First-principles data

When cubic Be₃CdTe₄ (P-43m) is calculated with GFN1-xTB (tight binding) (remark: without LO-TO splitting), the ω_max(Γ) is 613 cm-1.
We ran GGA-PBEsol on hexagonal MgHfAu₂Si₂ (P-6m2) (remark: without LO-TO splitting) and found that its ω_max(Γ) is 336 cm-1.
We ran MACE-MPA-0 (machine-learned potential) on AgCu2AsO4 (I-42m) (remark: doubtful: it relaxed to a cell whose proportions differ from the given one's by over 8%; without LO-TO splitting) and found that its ω_max(Γ) is 642 cm-1.
We ran SevenNet-0 (machine-learned potential) on tetragonal Sr₃In₂O₆ (I4/mmm) (remark: without LO-TO splitting) and found that its ω_max(Γ) is 574 cm-1.
When orthorhombic CuAlSTe (I2₁2₁2₁) is calculated with PET-MAD-S 1.6 (machine-learned potential) (remark: without LO-TO splitting), the ω_max(Γ) is 384 cm-1.
When trigonal Ga₂InSb₂ (P-3m1) is calculated with GGA-PBEsol (remark: without LO-TO splitting), the ω_max(Γ) is 155 cm-1.
When CuPN2 (I-42d) is calculated with GGA-PBEsol (remark: without LO-TO splitting), the ω_max(Γ) is 980 cm-1.
We ran GGA-PBEsol on monoclinic Au₂AsPSe₈ (C2) (remark: without LO-TO splitting) and found that its ω_max(Γ) is 429 cm-1.